Simulation summary

Task: estimate the r2SCAN result for SrCu2SiS4 (space group I-42m).
Answer: density ρ 3.905 g cm⁻³, mean NN distance 2.293 Å, unit cell dimension a 6.213 Å, cell parameter along the c axis 8.174 Å and ⟨d_NN⟩ (S site, 2-fold coordination) 2.254 Å
Experimentally, SrCu2SiS4 (phase not stated) has a density of 3.825 g/cm³ (X-ray density, trigonal).

Task: estimate the PBEsol result for Al2In4SbPAs4 (space group Cm).
Answer: isotropic shear modulus μ (Hill approximation) 29.74 GPa, E_Hill 76.51 GPa, Poisson's ratio (Hill) 0.286, H_V (empirical estimate) 4.491 GPa and longitudinal sound velocity v_l (polycrystalline) 4.459 km/s

Q: What does PBEsol give for ZnMg4Se2Te3 (space group No. 12) (remark: doubtful)?
A: The direction-averaged hole mass m_h (harmonic mean) is 0.498 mₑ.

Task: estimate the r2SCAN result for Cs2AuP (space group No. 63).
Answer: bulk modulus K 19 GPa

Q: What does PET-OMAD-S+D3(BJ) (machine-learned potential) give for beta-BeO (+1% biaxial strain in (001), no Poisson relaxation) (remark: without LO-TO splitting)?
A: The highest phonon wavenumber at q = 0 (without LO–TO splitting) is 966 cm-1.
Experiment gives unstrained BeO (bromellite, P63mc) a highest zone-centre phonon of 1097 cm⁻¹ (Raman).

Q: What does SevenNet-0 (machine-learned potential) give for BaLa5Se8 (space group No. 82)?
A: The lowest zone-center optical phonon frequency (negative if imaginary) is 51.13 cm-1.

Q: What does GW (G0W0@r2SCAN) give for CaGe4O9 (space group C2) (+0.5% biaxial strain in the (010) plane)?
A: The computed band gap E_g is 5.75 eV.

Q: What does r2SCAN give for Cd4S2SeTe (space group No. 156)?
A: The volume is 28.6 A^3/atom.